With DFT (r2SCAN), we obtain for delafossite CuInO2 [R-3m, #166] a Debye sound velocity of 2.72 km/s, a max. P-wave velocity VP over all directions of 7.39 km/s, a lowest elastic wave velocity along any direction of 1.71 km/s, a characteristic acoustic impedance of the polycrystalline material of 35.1 MRayl and a Cahill minimum thermal conductivity κ_min at 300 K of 0.90 W/(m·K).

Calculations on CaNb2O4 [Pbcm, #57] with DFT (r2SCAN) yield a Debye sound velocity of 4.34 km/s, a max. P-wave velocity VP over all directions of 8.37 km/s, a lowest elastic wave velocity along any direction of 2.52 km/s, a characteristic acoustic impedance of the polycrystalline material of 39.4 MRayl and a Cahill minimum thermal conductivity κ_min at 300 K of 1.25 W/(m·K).

Calculations on NaLuSi [F-43m, #216] with DFT (r2SCAN) yield a Debye sound velocity of 2.76 km/s, a max. P-wave velocity VP over all directions of 4.45 km/s, a lowest elastic wave velocity along any direction of 2.35 km/s, a characteristic acoustic impedance of the polycrystalline material of 20.9 MRayl and a Cahill minimum thermal conductivity κ_min at 300 K of 0.56 W/(m·K).

Calculations on RbAgTa2O6 [Fm-3m, #225] with DFT (r2SCAN) yield a Debye sound velocity of 4.19 km/s, a max. P-wave velocity VP over all directions of 7.27 km/s, a lowest elastic wave velocity along any direction of 3.37 km/s, a characteristic acoustic impedance of the polycrystalline material of 56.7 MRayl and a Cahill minimum thermal conductivity κ_min at 300 K of 1.20 W/(m·K).

With DFT (r2SCAN), we obtain for LaHoO2Te [I4mm, #107] a Debye sound velocity of 2.22 km/s, a max. P-wave velocity VP over all directions of 4.86 km/s, a lowest elastic wave velocity along any direction of 1.35 km/s, a characteristic acoustic impedance of the polycrystalline material of 30.5 MRayl and a Cahill minimum thermal conductivity κ_min at 300 K of 0.58 W/(m·K).

With DFT (r2SCAN), we obtain for Na2Sr2PbO5 [P-1, #2] a Debye sound velocity of 3.21 km/s, a max. P-wave velocity VP over all directions of 5.35 km/s, a lowest elastic wave velocity along any direction of 2.63 km/s, a characteristic acoustic impedance of the polycrystalline material of 28.6 MRayl and a Cahill minimum thermal conductivity κ_min at 300 K of 0.90 W/(m·K).

With DFT (r2SCAN), we obtain for Si3P2 [C2/m, #12] a Debye sound velocity of 3.21 km/s, a max. P-wave velocity VP over all directions of 8.61 km/s, a lowest elastic wave velocity along any direction of 1.90 km/s, a characteristic acoustic impedance of the polycrystalline material of 12.7 MRayl and a Cahill minimum thermal conductivity κ_min at 300 K of 0.79 W/(m·K).

With DFT (r2SCAN), we obtain for Li2NiO2 [P-3m1] a Debye sound velocity of 4.86 km/s, a max. P-wave velocity VP over all directions of 8.05 km/s, a lowest elastic wave velocity along any direction of 3.99 km/s, a characteristic acoustic impedance of the polycrystalline material of 31.6 MRayl and a Cahill minimum thermal conductivity κ_min at 300 K of 1.63 W/(m·K).

Calculations on MgPdSn [F-43m, #216] with DFT (r2SCAN) (remark: metallic, and in good metals electrons carry most of the heat) yield a Debye sound velocity of 2.38 km/s, a max. P-wave velocity VP over all directions of 4.38 km/s, a lowest elastic wave velocity along any direction of 2.09 km/s, a characteristic acoustic impedance of the polycrystalline material of 29.0 MRayl and a Cahill minimum thermal conductivity κ_min at 300 K of 0.59 W/(m·K).

With DFT (r2SCAN), we obtain for Zn2GaSbN4 [Pc, #7] a Debye sound velocity of 4.01 km/s, a max. P-wave velocity VP over all directions of 7.07 km/s, a lowest elastic wave velocity along any direction of 3.28 km/s, a characteristic acoustic impedance of the polycrystalline material of 41.4 MRayl and a Cahill minimum thermal conductivity κ_min at 300 K of 1.18 W/(m·K).

Calculations on Cs4CdP2 [R-3m] with r2SCAN+rVV10 yield a Debye sound velocity of 1.36 km/s, a max. P-wave velocity VP over all directions of 2.89 km/s, a lowest elastic wave velocity along any direction of 0.93 km/s, a characteristic acoustic impedance of the polycrystalline material of 9.2 MRayl and a Cahill minimum thermal conductivity κ_min at 300 K of 0.22 W/(m·K).

With DFT (r2SCAN), we obtain for YBiCu2S4 [P3m1, #156] a Debye sound velocity of 2.70 km/s, a max. P-wave velocity VP over all directions of 5.00 km/s, a lowest elastic wave velocity along any direction of 1.91 km/s, a characteristic acoustic impedance of the polycrystalline material of 25.7 MRayl and a Cahill minimum thermal conductivity κ_min at 300 K of 0.65 W/(m·K).